DFT (PBEsol) gives the (10-10) surface of U2Co3Si in P63/mmc (8.7 Å film) a DOS near E<sub>F</sub> (about ±0.2 eV) of 1.610 states/eV per atom, a DOS spin polarization near E<sub>F</sub> of 16.46 % and a largest atomic spin magnetic moment of 1.261 μ_B.

DFT (r2SCAN) gives the (10-10) face of Nb<sub>2</sub>CoNi<sub>3</sub> in P6<sub>3</sub>/mmc (8.2 Å thick layer) a DOS near E<sub>F</sub> (about ±0.2 eV) of 0.858 states/eV per atom, a DOS spin polarization near E<sub>F</sub> of -20.70 % and a largest atomic spin magnetic moment of 1.742 μ_B.

DFT (PBEsol) gives the (1 0 0) face of LaPd<sub>5</sub>Ag<sub>2</sub> in I4/mmm (4.2 Å thick layer) a DOS near E<sub>F</sub> (about ±0.2 eV) of 0.469 states/eV per atom.

DFT (PBEsol) gives HfSnS2 in R-3m a DOS near E<sub>F</sub> (about ±0.2 eV) of 0.431 states/eV per atom, a mean carrier speed at the Fermi energy of 7.056 10⁵ m/s, an arithmetic mean of the Voigt and Reuss shear moduli of 20.21 GPa, a Hill-averaged Young's modulus of 54.43 GPa, an elastic stiffness constant C<sub>11</sub> of 112.2 GPa and an elastic stiffness constant C<sub>12</sub> of 35.59 GPa.

hybrid DFT (HSE06) gives the (1 0 1) face of Ta<sub>4</sub>W<sub>5</sub> in I4/mmm (12.1 Å thick layer) a DOS near E<sub>F</sub> (about ±0.2 eV) of 0.633 states/eV per atom.

hybrid DFT (HSE06) predicts that FePd2Cu in P4/mmm has a DOS near E<sub>F</sub> (about ±0.2 eV) of 0.309 states/eV per atom, a DOS spin polarization near E<sub>F</sub> of -38.28 % and a largest atomic spin magnetic moment of 3.558 μ_B.

hybrid DFT (HSE06) predicts that the (1 1 0) face of W<sub>2</sub>Co<sub>3</sub>Pt<sub>4</sub> in C2/m (10.3 Å thick layer) has a DOS near E<sub>F</sub> (about ±0.2 eV) of 0.319 states/eV per atom, a DOS spin polarization near E<sub>F</sub> of 4.46 % and a largest atomic spin magnetic moment of 2.051 μ_B.

rev-vdW-DF2 predicts that a sheet of Mo2ReS4Se2 in Cm (2 layers) has a DOS near E<sub>F</sub> (about ±0.2 eV) of 0.624 states/eV per atom.

rev-vdW-DF2 gives the (1 1 0) face of Hf<sub>3</sub>Ru<sub>2</sub>Ir in P4/mmm (9.2 Å thick layer) a DOS near E<sub>F</sub> (about ±0.2 eV) of 0.451 states/eV per atom.

r2SCAN+D3(BJ) predicts that the (010) surface of HfZrGe2 in Pmc21 (5.3 Å film) has a DOS near E<sub>F</sub> (about ±0.2 eV) of 1.070 states/eV per atom.

hybrid DFT (HSE06) predicts that the (10-10) face of BaPd<sub>2</sub>Ga in P6<sub>3</sub>/mmc (11.4 Å thick layer) has a DOS near E<sub>F</sub> (about ±0.2 eV) of 0.557 states/eV per atom.

DFT (PBEsol) predicts that the (1 1 0) face of Ti<sub>2</sub>TaFe in P4/mmm (10.5 Å thick layer) has a DOS near E<sub>F</sub> (about ±0.2 eV) of 0.967 states/eV per atom.

DFT-LDA gives the (0 0 1) face of MgNiO<sub>3</sub> in Pnma (7.3 Å thick layer) a DOS near E<sub>F</sub> (about ±0.2 eV) of 0.521 states/eV per atom.

HSE12s predicts that the (10-10) face of Sc<sub>2</sub>RhGa<sub>3</sub> in P6<sub>3</sub>/mmc (4.5 Å thick layer) has a DOS near E<sub>F</sub> (about ±0.2 eV) of 0.506 states/eV per atom.

hybrid DFT (HSE06) predicts that the (101) surface of La5Ga4Al in P4/mmm (3.6 Å film) (remark: doubtful) has a DOS near E<sub>F</sub> (about ±0.2 eV) of 1.058 states/eV per atom.

HISS predicts that the (1 0 1) face of YGa<sub>6</sub> in P4/nbm (9.2 Å thick layer) has a DOS near E<sub>F</sub> (about ±0.2 eV) of 0.279 states/eV per atom.

HISS+SOC predicts that the (1 1 0) face of MgLaNiAl in Cmc2<sub>1</sub> (4.0 Å thick layer) has a DOS near E<sub>F</sub> (about ±0.2 eV) of 0.642 states/eV per atom.

DFT (PBEsol) predicts that the (1 0 0) face of Fe<sub>3</sub>Al<sub>2</sub>B<sub>2</sub> in Cmmm (4.3 Å thick layer) has a DOS near E<sub>F</sub> (about ±0.2 eV) of 0.916 states/eV per atom, a DOS spin polarization near E<sub>F</sub> of -24.60 % and a largest atomic spin magnetic moment of 2.487 μ_B.

r2SCAN+D3(BJ) predicts that the (1 0 0) face of Nb<sub>8</sub>V<sub>2</sub>Mo in C2/m (15.1 Å thick layer) has a DOS near E<sub>F</sub> (about ±0.2 eV) of 1.264 states/eV per atom.

HSE03 gives the (0001) face of Y<sub>2</sub>Pt<sub>6</sub>P in R-3m (17.0 Å thick layer) a DOS near E<sub>F</sub> (about ±0.2 eV) of 0.271 states/eV per atom.

DFT (r2SCAN) predicts that V<sub>5</sub>S<sub>4</sub> in I4/m has a DOS near E<sub>F</sub> (about ±0.2 eV) of 0.604 states/eV per atom.

r2SCAN-L gives VWAl in P3m1 a DOS near E<sub>F</sub> (about ±0.2 eV) of 0.395 states/eV per atom and a mean carrier speed at the Fermi energy of 4.266 10⁵ m/s.

DFT (r2SCAN) predicts that a film with its surfaces parallel to the (10-10) planes of Mg<sub>3</sub>Y<sub>3</sub>Ir<sub>2</sub>Au (roughly 13 angstroms thick, using the ordered phase's crystallographic axes, outermost yttrium atoms replaced by lanthanum) has a DOS near E<sub>F</sub> (about ±0.2 eV) of 0.597 states/eV per atom.

hybrid DFT (HSE06) gives the (0001) face of Co<sub>3</sub>Ni<sub>3</sub>Cu in P6<sub>3</sub>/m (10.0 Å thick layer) (remark: doubtful: the cells may be in different spin or electronic states, so their differences needn't come from the stated change) a DOS near E<sub>F</sub> (about ±0.2 eV) of 0.202 states/eV per atom, a DOS spin polarization near E<sub>F</sub> of 13.18 % and a largest atomic spin magnetic moment of 2.303 μ_B.